Computed values

trisilylamine adsorbed on amorphous SiO2 with 4.1 OH per nm², coverage 0.69 per nm², intact by r2SCAN+rVV10 (remark: one small patch, and a learned potential made the glass; the surface is metastable, as it has a lower form) => shortest nonbonded distance from adsorbate H to surface H 1.68 Å, largest change in Si-H bond length on adsorption 0.014 Å
SiMe3(NHSiMe3) adsorbed on diamond(100)-(2×1), with one H on each dimer atom, coverage 0.99 per nm², intact by r2SCAN+rVV10 => shortest nonbonded distance from adsorbate H to surface H 2.13 Å
HCl on Si(100)-(2×1) with each dimer atom capped by a single H, coverage 0.85 per nm², intact by r2SCAN+rVV10 => shortest nonbonded distance from adsorbate H to surface H 1.80 Å, largest change in Cl-H bond length on adsorption 0.012 Å
HCl adsorbate on 4H-SiC(0001) with a complete Si–H termination layer, coverage 1.02 per nm², intact by r2SCAN+rVV10 => shortest nonbonded distance from adsorbate H to surface H 1.92 Å, largest change in Cl-H bond length on adsorption 0.006 Å